Calculated properties

Calculations on S in P3₂21, no. 154 with HSE06+D3 yield a computed Eg^dir of 3.636 eV.